Relaxed structures from a DFT study of interstitial H near the interface of pseudomorphic Ge on Si(001)

They can include metastable forms and reference structures, such as a clean host or a free molecule. Learned potentials proposed many of the starting structures, and made any amorphous part.

A periodic cell (Ge120HSi120, net moment 1 μB), relaxed in r2SCAN:
241
Lattice="12.174 0 0 0 12.174 0 0 0 33.8162" pbc="T T T"
Ge 7.916 0.606 0.713
Ge 11.569 1.824 0.712
Ge 3.048 3.041 0.711
Ge 6.7 4.259 0.712
Ge 10.352 5.476 0.712
Ge 1.829 6.693 0.712
Ge 5.481 7.911 0.712
Ge 9.132 9.129 0.712
Ge 0.611 10.346 0.712
Ge 4.263 11.564 0.712
Ge 3.654 1.215 2.175
Ge 7.307 2.432 2.175
Ge 10.96 3.65 2.174
Ge 2.438 4.867 2.174
Ge 6.089 6.084 2.173
Ge 9.74 7.302 2.173
Ge 1.217 8.519 2.174
Ge 4.869 9.736 2.174
Ge 8.522 10.953 2.175
Ge 0.001 12.171 2.175
Ge 1.827 0.606 3.632
Ge 5.481 1.824 3.631
Ge 9.134 3.041 3.631
Ge 0.612 4.258 3.631
Ge 4.264 5.476 3.631
Ge 7.914 6.693 3.631
Ge 11.565 7.911 3.631
Ge 3.042 9.128 3.631
Ge 6.694 10.345 3.631
Ge 10.348 11.563 3.631
Ge 9.74 1.214 5.091
Ge 1.219 2.432 5.091
Ge 4.872 3.65 5.091
Ge 8.523 4.867 5.09
Ge 0 6.084 5.089
Ge 3.651 7.301 5.089
Ge 7.302 8.518 5.09
Ge 10.953 9.736 5.091
Ge 2.431 10.952 5.091
Ge 6.085 12.17 5.091
Ge 7.912 0.605 6.548
Ge 6.698 4.259 6.55
Ge 1.824 6.693 6.549
Ge 4.257 11.562 6.55
Ge 11.566 1.823 6.551
Ge 3.045 3.041 6.55
Ge 10.349 5.476 6.55
Ge 5.475 7.91 6.55
Ge 9.126 9.127 6.55
Ge 0.604 10.344 6.551
Ge 3.649 1.214 8.01
Ge 7.304 2.431 8.008
Ge 10.957 3.65 8.01
Ge 2.434 4.868 8.008
Ge 6.085 6.084 8.009
Ge 9.735 7.301 8.009
Ge 1.211 8.517 8.01
Ge 4.863 9.735 8.009
Ge 8.515 10.952 8.01
Ge 12.17 12.169 8.012
Ge 1.822 0.605 9.471
Ge 5.477 1.824 9.468
Ge 9.129 3.038 9.469
Ge 0.609 4.258 9.471
Ge 4.258 5.477 9.47
Ge 7.91 6.691 9.471
Ge 11.56 7.909 9.472
Ge 3.037 9.127 9.471
Ge 6.689 10.344 9.469
Ge 10.342 11.56 9.47
Ge 9.735 1.213 10.931
Ge 1.214 2.432 10.931
Ge 4.865 3.649 10.926
Ge 8.518 4.863 10.928
Ge 12.172 6.083 10.93
Ge 3.647 7.301 10.93
Ge 7.296 8.516 10.929
Ge 10.946 9.734 10.932
Ge 2.427 10.952 10.931
Ge 6.08 12.17 10.928
Ge 7.906 0.603 12.391
Ge 11.561 1.822 12.393
Ge 3.04 3.04 12.391
Ge 6.687 4.258 12.388
Ge 10.343 5.47 12.388
Ge 1.822 6.695 12.393
Ge 5.474 7.907 12.392
Ge 9.121 9.124 12.392
Ge 0.6 10.344 12.391
Ge 4.255 11.562 12.39
Ge 3.644 1.213 13.85
Ge 7.293 2.432 13.846
Ge 2.433 4.869 13.848
Ge 9.73 7.294 13.844
Ge 4.866 9.734 13.846
Ge 10.953 3.648 13.852
Ge 6.078 6.078 13.852
Ge 1.209 8.518 13.852
Ge 8.508 10.951 13.853
Ge 12.167 12.17 13.852
Ge 1.82 0.604 15.313
Ge 5.467 1.82 15.314
Ge 9.116 3.042 15.304
Ge 0.607 4.261 15.307
Ge 4.254 5.466 15.316
Ge 7.906 6.688 15.307
Ge 11.554 7.902 15.302
Ge 3.043 9.125 15.304
Ge 6.682 10.347 15.316
Ge 10.338 11.56 15.308
Ge 9.72 1.216 16.764
Ge 1.22 2.439 16.768
Ge 4.857 3.638 16.784
Ge 8.516 4.864 16.773
Ge 12.171 6.084 16.772
Ge 3.648 7.301 16.768
Ge 7.299 8.514 16.767
Ge 10.942 9.726 16.761
Ge 2.44 10.949 16.767
Ge 6.064 12.172 16.784
Si 11.554 1.833 18.149
Si 0.605 10.333 18.147
Si 7.897 0.602 18.179
Si 3.037 3.011 18.204
Si 6.687 4.253 18.179
Si 10.344 5.473 18.177
Si 1.825 6.696 18.174
Si 5.476 7.908 18.172
Si 9.121 9.126 18.174
Si 4.234 11.578 18.206
Si 7.285 2.425 19.536
Si 10.954 3.647 19.53
Si 2.438 4.869 19.523
Si 6.085 6.084 19.532
Si 9.737 7.303 19.529
Si 1.214 8.521 19.53
Si 4.865 9.732 19.524
Si 8.504 10.948 19.531
Si 12.13 12.157 19.458
Si 3.562 1.184 19.595
Si 5.442 1.805 20.885
Si 9.121 3.039 20.891
Si 0.61 4.285 20.884
Si 4.263 5.463 20.894
Si 7.914 6.693 20.891
Si 11.56 7.919 20.892
Si 3.057 9.103 20.886
Si 6.684 10.339 20.89
Si 10.343 11.565 20.866
Si 1.59 0.526 21.07
H 0.32 0.107 22.011
Si 6.102 0 22.249
Si 9.764 1.219 22.24
Si 10.972 9.755 22.24
Si 1.229 2.509 22.281
Si 4.886 3.642 22.251
Si 8.531 4.87 22.251
Si 0.001 6.099 22.252
Si 3.661 7.287 22.254
Si 7.311 8.521 22.251
Si 2.49 10.897 22.282
Si 7.934 0.612 23.6
Si 11.582 1.843 23.609
Si 3.067 3.062 23.623
Si 6.707 4.259 23.61
Si 10.354 5.479 23.614
Si 1.831 6.694 23.616
Si 5.486 7.909 23.612
Si 9.146 9.135 23.602
Si 0.631 10.34 23.61
Si 4.296 11.555 23.622
Si 0.018 0.004 24.956
Si 3.658 1.214 24.967
Si 7.314 2.431 24.968
Si 10.952 3.652 24.979
Si 2.443 4.875 24.983
Si 6.093 6.083 24.972
Si 9.746 7.308 24.968
Si 1.215 8.515 24.98
Si 4.885 9.731 24.982
Si 8.533 10.958 24.965
Si 1.832 0.607 26.33
Si 5.485 1.824 26.325
Si 9.131 3.047 26.337
Si 0.61 4.26 26.332
Si 4.269 5.483 26.338
Si 7.921 6.695 26.329
Si 11.57 7.904 26.338
Si 3.049 9.126 26.332
Si 6.712 10.344 26.334
Si 10.364 11.567 26.32
Si 9.747 1.215 27.686
Si 1.224 2.434 27.689
Si 4.877 3.65 27.689
Si 8.524 4.87 27.695
Si 0.004 6.081 27.698
Si 3.662 7.307 27.697
Si 7.316 8.519 27.694
Si 10.964 9.739 27.686
Si 2.443 10.955 27.689
Si 6.095 12.173 27.688
Si 7.921 0.607 29.047
Si 11.571 1.824 29.048
Si 3.049 3.042 29.048
Si 0.616 10.346 29.048
Si 4.269 11.564 29.048
Si 6.699 4.261 29.053
Si 10.352 5.474 29.054
Si 1.832 6.695 29.052
Si 5.488 7.914 29.054
Si 9.141 9.129 29.051
Si 3.658 1.216 30.408
Si 7.311 2.432 30.408
Si 10.961 3.647 30.411
Si 2.441 4.868 30.41
Si 6.091 6.086 30.413
Si 9.746 7.303 30.412
Si 1.222 8.521 30.41
Si 4.876 9.74 30.411
Si 8.527 10.955 30.409
Si 0.005 12.172 30.408
Si 1.831 0.607 31.769
Si 5.484 1.824 31.769
Si 9.135 3.04 31.772
Si 0.614 4.258 31.77
Si 4.265 5.477 31.772
Si 7.919 6.694 31.771
Si 11.571 7.911 31.772
Si 3.048 9.13 31.77
Si 6.701 10.347 31.771
Si 10.353 11.563 31.77
Si 9.743 1.214 33.126
Si 1.222 2.432 33.125
Si 4.874 3.65 33.125
Si 8.526 4.867 33.125
Si 0.005 6.084 33.125
Si 3.655 7.303 33.126
Si 7.307 8.52 33.126
Si 10.96 9.737 33.125
Si 2.438 10.955 33.125
Si 6.09 12.172 33.126

A periodic cell (Ge120HSi120, net moment 1 μB), relaxed in r2SCAN:
241
Lattice="12.174 0 0 0 12.174 0 0 0 33.8162" pbc="T T T"
Ge 7.912 0.612 0.719
Ge 11.563 1.829 0.719
Ge 3.042 3.046 0.719
Ge 6.694 4.264 0.719
Ge 10.344 5.482 0.721
Ge 1.823 6.699 0.72
Ge 5.476 7.917 0.721
Ge 9.128 9.134 0.72
Ge 0.607 10.352 0.72
Ge 4.261 11.57 0.721
Ge 12.173 0.003 2.182
Ge 3.651 1.221 2.183
Ge 7.303 2.437 2.181
Ge 10.955 3.654 2.181
Ge 2.434 4.872 2.181
Ge 6.085 6.089 2.182
Ge 9.736 7.307 2.183
Ge 1.215 8.524 2.182
Ge 4.868 9.742 2.182
Ge 8.52 10.959 2.182
Ge 1.826 0.608 3.637
Ge 5.479 1.825 3.637
Ge 9.13 3.042 3.636
Ge 0.609 4.259 3.636
Ge 4.261 5.477 3.637
Ge 7.912 6.695 3.638
Ge 11.565 7.912 3.637
Ge 3.043 9.129 3.636
Ge 6.696 10.347 3.637
Ge 10.348 11.564 3.637
Ge 9.739 1.215 5.094
Ge 1.218 2.433 5.094
Ge 4.87 3.65 5.095
Ge 8.523 4.867 5.095
Ge 0.001 6.084 5.093
Ge 3.652 7.302 5.095
Ge 7.305 8.52 5.096
Ge 10.957 9.737 5.095
Ge 2.434 10.954 5.094
Ge 6.087 12.172 5.095
Ge 7.915 0.603 6.551
Ge 11.567 1.82 6.551
Ge 3.045 3.038 6.551
Ge 6.698 4.255 6.551
Ge 10.351 5.472 6.55
Ge 1.827 6.69 6.551
Ge 5.48 7.908 6.552
Ge 9.132 9.125 6.552
Ge 0.61 10.342 6.552
Ge 4.262 11.558 6.55
Ge 3.652 1.209 8.008
Ge 7.306 2.428 8.009
Ge 10.959 3.645 8.009
Ge 2.437 4.863 8.009
Ge 6.09 6.08 8.009
Ge 9.744 7.297 8.008
Ge 1.219 8.515 8.01
Ge 4.872 9.733 8.01
Ge 8.524 10.95 8.011
Ge 0.002 12.167 8.011
Ge 1.828 0.599 9.468
Ge 5.48 1.813 9.463
Ge 9.134 3.032 9.466
Ge 0.613 4.25 9.466
Ge 4.264 5.468 9.466
Ge 7.92 6.683 9.463
Ge 11.569 7.903 9.468
Ge 3.047 9.121 9.467
Ge 6.699 10.338 9.468
Ge 10.351 11.555 9.468
Ge 9.743 1.206 10.927
Ge 1.221 2.425 10.927
Ge 4.87 3.637 10.92
Ge 8.525 4.856 10.924
Ge 0.005 6.074 10.924
Ge 3.657 7.293 10.924
Ge 7.313 8.508 10.92
Ge 10.961 9.729 10.927
Ge 2.439 10.946 10.925
Ge 6.09 12.164 10.925
Ge 7.918 0.594 12.383
Ge 11.569 1.813 12.384
Ge 3.048 3.031 12.384
Ge 6.697 4.238 12.374
Ge 10.354 5.462 12.38
Ge 1.832 6.68 12.381
Ge 5.491 7.895 12.375
Ge 9.135 9.115 12.383
Ge 0.615 10.334 12.383
Ge 4.265 11.553 12.382
Ge 3.658 1.205 13.844
Ge 7.309 2.419 13.842
Ge 10.961 3.638 13.843
Ge 2.439 4.855 13.845
Ge 6.085 6.06 13.83
Ge 9.744 7.286 13.838
Ge 1.224 8.505 13.838
Ge 4.887 9.722 13.829
Ge 8.526 10.941 13.841
Ge 0.008 12.161 13.842
Ge 1.833 0.594 15.3
Ge 5.485 1.81 15.3
Ge 9.134 3.027 15.298
Ge 0.612 4.246 15.3
Ge 4.267 5.46 15.3
Ge 7.913 6.659 15.278
Ge 11.571 7.893 15.292
Ge 3.066 9.103 15.277
Ge 6.702 10.331 15.298
Ge 10.355 11.546 15.292
Ge 7.299 8.479 16.733
Ge 2.468 10.927 16.733
Ge 9.746 1.198 16.756
Ge 1.221 2.42 16.765
Ge 4.874 3.635 16.765
Ge 8.524 4.85 16.763
Ge 0.003 6.072 16.765
Ge 3.658 7.288 16.76
Ge 10.964 9.718 16.752
Ge 6.095 12.16 16.765
Si 9.125 9.079 18.127
Si 0.647 10.309 18.126
Si 7.924 0.602 18.166
Si 11.563 1.81 18.165
Si 3.046 3.03 18.169
Si 6.699 4.25 18.171
Si 10.349 5.457 18.168
Si 1.833 6.678 18.165
Si 5.483 7.901 18.163
Si 4.267 11.553 18.166
Si 3.653 1.206 19.526
Si 7.303 2.422 19.53
Si 10.964 3.635 19.529
Si 2.441 4.856 19.525
Si 6.087 6.08 19.526
Si 9.741 7.285 19.522
Si 1.228 8.503 19.52
Si 4.877 9.73 19.523
Si 8.489 10.892 19.458
Si 0.069 12.139 19.457
Si 10.465 11.219 20.627
Si 1.83 0.591 20.893
Si 5.472 1.832 20.89
Si 9.102 3.125 20.882
Si 0.618 4.237 20.887
Si 4.261 5.476 20.89
Si 7.902 6.724 20.886
Si 11.584 7.858 20.879
Si 3.051 9.119 20.884
Si 6.695 10.356 20.893
H 10.043 0.299 21.567
Si 6.084 0.012 22.247
Si 1.219 2.421 22.247
Si 2.443 10.945 22.248
Si 4.864 3.657 22.255
Si 8.505 4.918 22.261
Si 0.012 6.052 22.253
Si 3.653 7.301 22.251
Si 7.296 8.539 22.252
Si 10.986 9.653 22.258
Si 9.624 1.554 22.508
Si 3.037 3.048 23.615
Si 6.686 4.273 23.619
Si 10.347 5.491 23.617
Si 1.826 6.697 23.612
Si 5.474 7.922 23.614
Si 9.124 9.141 23.61
Si 0.612 10.354 23.608
Si 4.261 11.572 23.613
Si 7.847 0.637 23.68
Si 11.599 1.883 23.679
Si 12.166 0 24.976
Si 3.645 1.224 24.977
Si 7.269 2.467 25.017
Si 10.962 3.696 25.016
Si 2.432 4.877 24.979
Si 6.08 6.098 24.979
Si 9.739 7.319 24.975
Si 1.215 8.527 24.972
Si 4.868 9.747 24.974
Si 8.524 10.965 24.978
Si 1.819 0.618 26.335
Si 9.124 3.058 26.347
Si 4.255 5.49 26.34
Si 7.911 6.705 26.334
Si 11.564 7.928 26.337
Si 3.04 9.141 26.334
Si 6.692 10.357 26.336
Si 10.343 11.577 26.342
Si 5.447 1.847 26.365
Si 0.616 4.294 26.365
Si 6.081 0.01 27.699
Si 9.734 1.23 27.702
Si 1.212 2.446 27.7
Si 4.849 3.671 27.717
Si 8.517 4.884 27.705
Si 0.001 6.115 27.715
Si 3.647 7.317 27.698
Si 7.301 8.531 27.697
Si 10.954 9.75 27.699
Si 2.43 10.966 27.696
Si 7.907 0.617 29.058
Si 11.561 1.837 29.06
Si 3.029 3.056 29.07
Si 6.689 4.272 29.062
Si 10.345 5.492 29.062
Si 1.826 6.716 29.069
Si 5.475 7.923 29.056
Si 9.127 9.139 29.057
Si 0.606 10.359 29.059
Si 4.256 11.573 29.057
Si 12.171 0.01 30.419
Si 3.648 1.226 30.419
Si 7.3 2.443 30.418
Si 10.952 3.663 30.419
Si 2.425 4.883 30.426
Si 6.081 6.098 30.42
Si 9.735 7.316 30.421
Si 1.216 8.538 30.426
Si 4.866 9.748 30.418
Si 8.518 10.965 30.417
Si 1.823 0.616 31.78
Si 5.475 1.832 31.779
Si 9.127 3.05 31.778
Si 0.601 4.27 31.784
Si 4.256 5.486 31.781
Si 7.909 6.704 31.78
Si 11.562 7.922 31.781
Si 3.043 9.141 31.784
Si 6.693 10.354 31.778
Si 10.345 11.572 31.778
Si 6.085 0.006 33.133
Si 9.736 1.224 33.132
Si 1.214 2.441 33.134
Si 4.867 3.658 33.133
Si 8.518 4.876 33.133
Si 12.168 6.095 33.137
Si 3.649 7.311 33.136
Si 7.301 8.528 33.134
Si 10.954 9.747 33.135
Si 2.434 10.965 33.137

A periodic cell (Ge120HSi120, charge +1), relaxed in r2SCAN:
241
Lattice="12.174 0 0 0 12.174 0 0 0 33.8162" pbc="T T T"
Ge 7.913 0.606 0.724
Ge 11.566 1.823 0.723
Ge 3.044 3.041 0.724
Ge 6.696 4.258 0.724
Ge 10.349 5.476 0.724
Ge 1.826 6.694 0.723
Ge 5.478 7.911 0.723
Ge 9.13 9.128 0.723
Ge 0.609 10.346 0.723
Ge 4.26 11.563 0.724
Ge 3.652 1.216 2.185
Ge 7.305 2.433 2.185
Ge 10.957 3.65 2.185
Ge 2.435 4.868 2.185
Ge 6.087 6.085 2.185
Ge 9.739 7.303 2.184
Ge 1.217 8.52 2.184
Ge 4.869 9.737 2.185
Ge 8.522 10.954 2.185
Ge 0 12.172 2.185
Ge 1.826 0.609 3.639
Ge 5.478 1.826 3.639
Ge 9.13 3.043 3.639
Ge 0.609 4.261 3.639
Ge 4.261 5.478 3.639
Ge 7.913 6.696 3.639
Ge 11.565 7.913 3.639
Ge 3.043 9.13 3.639
Ge 6.695 10.348 3.639
Ge 10.347 11.565 3.639
Ge 6.087 0.001 5.096
Ge 9.739 1.218 5.097
Ge 1.217 2.435 5.097
Ge 4.869 3.653 5.096
Ge 8.521 4.87 5.096
Ge -0.001 6.088 5.096
Ge 3.652 7.305 5.096
Ge 7.304 8.522 5.096
Ge 10.956 9.74 5.096
Ge 2.435 10.957 5.096
Ge 7.912 0.611 6.553
Ge 11.564 1.828 6.553
Ge 3.043 3.046 6.552
Ge 6.695 4.263 6.552
Ge 10.346 5.481 6.552
Ge 1.825 6.698 6.552
Ge 5.477 7.915 6.552
Ge 9.129 9.133 6.552
Ge 0.608 10.351 6.552
Ge 4.26 11.568 6.552
Ge -0.001 0.003 8.011
Ge 3.651 1.22 8.01
Ge 7.303 2.437 8.01
Ge 10.954 3.655 8.009
Ge 2.433 4.873 8.009
Ge 6.086 6.09 8.009
Ge 9.738 7.308 8.01
Ge 1.217 8.525 8.009
Ge 4.869 9.743 8.009
Ge 8.521 10.959 8.011
Ge 1.825 0.614 9.466
Ge 5.477 1.831 9.466
Ge 9.129 3.048 9.467
Ge 0.606 4.267 9.464
Ge 4.259 5.483 9.465
Ge 7.911 6.701 9.466
Ge 11.563 7.919 9.465
Ge 3.042 9.136 9.465
Ge 6.694 10.352 9.466
Ge 10.346 11.57 9.467
Ge 6.085 0.005 10.924
Ge 9.737 1.223 10.925
Ge 1.214 2.441 10.921
Ge 4.867 3.658 10.924
Ge 8.519 4.875 10.923
Ge 12.172 6.094 10.922
Ge 3.653 7.311 10.922
Ge 7.302 8.527 10.925
Ge 10.955 9.745 10.924
Ge 2.434 10.962 10.924
Ge 7.91 0.616 12.38
Ge 11.563 1.834 12.38
Ge 3.038 3.052 12.378
Ge 6.692 4.27 12.379
Ge 10.345 5.487 12.377
Ge 1.825 6.707 12.376
Ge 5.476 7.919 12.382
Ge 9.128 9.137 12.38
Ge 0.607 10.355 12.38
Ge 4.26 11.57 12.381
Ge -0.001 0.008 13.837
Ge 3.644 1.225 13.833
Ge 7.299 2.444 13.835
Ge 10.955 3.663 13.835
Ge 2.436 4.883 13.833
Ge 6.084 6.094 13.841
Ge 9.736 7.311 13.838
Ge 1.217 8.53 13.838
Ge 4.867 9.745 13.841
Ge 8.517 10.963 13.837
Ge 1.824 0.615 15.296
Ge 5.466 1.843 15.284
Ge 9.125 3.059 15.287
Ge 0.608 4.282 15.284
Ge 4.257 5.487 15.296
Ge 7.912 6.703 15.295
Ge 11.565 7.919 15.29
Ge 3.041 9.136 15.296
Ge 6.694 10.353 15.296
Ge 10.344 11.575 15.288
Ge 6.062 0.012 16.739
Ge 9.733 1.23 16.744
Ge 1.229 2.46 16.739
Ge 10.954 9.748 16.747
Ge 4.865 3.661 16.759
Ge 8.518 4.878 16.76
Ge 0 6.099 16.758
Ge 3.651 7.313 16.762
Ge 7.3 8.526 16.761
Ge 2.434 10.962 16.761
Si 7.883 0.647 18.128
Si 11.564 1.873 18.126
Si 3.042 3.052 18.165
Si 6.689 4.274 18.161
Si 10.346 5.494 18.16
Si 1.825 6.701 18.164
Si 5.477 7.919 18.167
Si 9.137 9.135 18.154
Si 0.601 10.344 18.155
Si 4.257 11.571 18.168
Si 0.045 0.05 19.461
Si 3.65 1.223 19.523
Si 7.29 2.451 19.52
Si 10.956 3.671 19.52
Si 2.436 4.876 19.524
Si 6.08 6.094 19.523
Si 9.725 7.311 19.525
Si 1.229 8.53 19.526
Si 4.87 9.744 19.523
Si 8.454 10.97 19.461
Si 10.242 11.882 20.652
Si 1.831 0.61 20.896
Si 5.472 1.834 20.887
Si 9.113 3.091 20.872
Si 0.618 4.24 20.883
Si 4.261 5.478 20.889
Si 7.903 6.702 20.887
Si 11.593 7.832 20.866
Si 3.053 9.123 20.891
Si 6.686 10.36 20.898
H 10.658 10.648 21.56
Si 7.297 8.522 22.244
Si 2.443 10.947 22.243
Si 6.076 0.01 22.251
Si 9.711 1.298 22.276
Si 1.226 2.43 22.255
Si 4.868 3.655 22.253
Si 8.511 4.891 22.259
Si 0.017 6.04 22.27
Si 3.657 7.298 22.255
Si 11.06 9.426 22.486
Si 7.899 0.603 23.616
Si 11.578 1.823 23.616
Si 3.049 3.039 23.618
Si 6.692 4.258 23.617
Si 10.347 5.462 23.621
Si 1.839 6.682 23.622
Si 5.479 7.91 23.618
Si 4.259 11.563 23.618
Si 9.082 9.086 23.677
Si 0.674 10.338 23.678
Si 3.652 1.214 24.98
Si 7.303 2.432 24.982
Si 10.957 3.64 24.986
Si 2.44 4.859 24.985
Si 6.087 6.082 24.98
Si 9.738 7.263 25.017
Si 1.244 8.487 25.016
Si 4.872 9.736 24.978
Si 8.527 10.963 24.99
Si 12.166 12.172 24.991
Si 1.829 0.606 26.342
Si 5.478 1.82 26.341
Si 9.129 3.034 26.344
Si 0.611 4.254 26.343
Si 4.264 5.472 26.344
Si 6.695 10.344 26.342
Si 7.902 6.675 26.361
Si 11.569 7.902 26.357
Si 3.065 9.121 26.361
Si 10.349 11.559 26.353
Si 9.738 1.213 27.709
Si 1.217 2.429 27.704
Si 4.872 3.645 27.703
Si 8.521 4.853 27.714
Si 0.003 6.074 27.711
Si 3.662 7.292 27.714
Si 7.306 8.517 27.704
Si 10.958 9.732 27.71
Si 2.436 10.952 27.704
Si 6.088 12.17 27.703
Si 7.912 0.602 29.065
Si 11.566 1.821 29.065
Si 3.045 3.038 29.062
Si 6.694 4.25 29.069
Si 10.348 5.47 29.067
Si 1.829 6.689 29.067
Si 5.484 7.907 29.07
Si 9.13 9.124 29.065
Si 0.611 10.343 29.065
Si 4.262 11.561 29.063
Si 3.653 1.213 30.423
Si 7.304 2.426 30.427
Si 10.958 3.646 30.426
Si 2.437 4.863 30.424
Si 6.091 6.08 30.427
Si 9.74 7.298 30.424
Si 1.219 8.516 30.424
Si 4.87 9.735 30.423
Si 8.522 10.951 30.424
Si 0.001 12.169 30.424
Si 1.827 0.605 31.783
Si 5.478 1.821 31.785
Si 9.131 3.038 31.785
Si 0.61 4.256 31.784
Si 4.262 5.474 31.784
Si 7.915 6.69 31.786
Si 11.566 7.909 31.783
Si 3.044 9.127 31.783
Si 6.696 10.344 31.784
Si 10.348 11.561 31.783
Si 9.74 1.213 33.139
Si 1.218 2.431 33.138
Si 4.87 3.648 33.139
Si 8.523 4.865 33.139
Si 0.001 6.083 33.138
Si 3.653 7.301 33.138
Si 7.305 8.518 33.138
Si 10.957 9.735 33.138
Si 2.435 10.953 33.138
Si 6.087 12.17 33.139
